DFT results

HSEsol predicts that Hf2IrGa3 (R-3m) has an average DOS within approximately ±0.2 eV of the Fermi level of 0.363 states/eV per atom.